First-principles data

r²SCAN run on Y3TaO7 in C2221, non-spin-polarized finished: shear modulus = 87.1 GPa, Young's modulus = 218 GPa
r²SCAN run on YCu4Al in Cmmm finished: shear modulus = 55 GPa, Young's modulus = 143 GPa
r2SCAN+rVV10 run on RbYCdS3 in Cmcm finished: shear modulus = 19 GPa, Young's modulus = 47 GPa
r2SCAN+rVV10 run on Fe3(SO4)4·14H2O in P-1 finished: shear modulus = 12 GPa, Young's modulus = 33 GPa
r²SCAN run on Sc2AsTe in R-3m finished: shear modulus = 52 GPa, Young's modulus = 127 GPa
r²SCAN run on La2SbO2 in I4/mmm finished: shear modulus = 32 GPa, Young's modulus = 84 GPa
PBEsol run on Sc5S6 in C2/m finished: shear modulus = 60 GPa, Young's modulus = 147 GPa
r²SCAN run on Ti6ZnSb in Pm-3 finished: shear modulus = 61 GPa, Young's modulus = 155 GPa
r2SCAN+rVV10 run on ZnAl2GeN4 in I-42m finished: shear modulus = 116 GPa, Young's modulus = 293 GPa
r2SCAN+rVV10 run on Li5Sr3Cd2 in P4/mbm finished: shear modulus = 9 GPa, Young's modulus = 23 GPa
r2SCAN+rVV10 run on Rb2SnTe5 in I4/mcm finished: shear modulus = 12 GPa, Young's modulus = 30 GPa
r²SCAN run on LuCo3 in Pm-3m finished: shear modulus = 41 GPa, Young's modulus = 110 GPa